Computed values

TPSS run on HfTiB4 (space group P6/mmm), 1/1 superlattice finished: volume = 9.1 Å³ per atom